First-principles data

| formula | case | theory | remark | band position (harmonic approximation) [cm-1] |
|---|---|---|---|---|
| amorphous SiO₂ surface with 4.1 OH groups per nm² | band of the O-H stretch of weakly hydrogen-bonded OH bonded to Hf and Si (one mode per cell) at the reacting site after the step (O)2HfCl2* + H2O → (O)2HfCl(OH)* + HCl (earlier: HfCl4 binds at O-H and loses Cl as HCl, then the grafted group loses Cl as HCl to another O-H), supercell cross-section 1.5 nm² | HSE06-D3(BJ) | such values missed their lab check in r2SCAN+rVV10; one small patch, and a learned potential made the glass; the product may have lower forms | 3719 |